{"formula": "ordered Ba2PdTe0.5S0.5", "sg": "Imma, orthorhombic", "xc": "HSE06", "ΔE_mix vs. Imma Ba2PdS and Imma Ba2PdTe [meV per atom]": 33.72}
{"formula": "ordered Ba2PdTe0.25S0.75", "sg": "C2/m, monoclinic", "xc": "PBEsol", "ΔE_mix vs. Imma Ba2PdS and Imma Ba2PdTe [meV per atom]": 13.12}